Q: What does r2SCAN, harmonic give for orthorhombic nickel germanide?
A: The RMS displacement of Ge along one axis at 298 K (r2SCAN) is 0.074 Å.

Task: estimate the r2SCAN, harmonic result for LaIr₂Ge₂ in #129.
Answer: RMS displacement of Ge along one axis at 298 K (r2SCAN) 0.0763 Å

Task: estimate the r2SCAN, harmonic result for La₂Ir₃Ge₅ in #72.
Answer: RMS displacement of Ge along one axis at 298 K (r2SCAN) 0.0769 Å

Task: estimate the r2SCAN, harmonic result for NaPt4Ge2 in P42/mnm.
Answer: RMS displacement of Ge along one axis at 298 K (r2SCAN) 0.0803 Å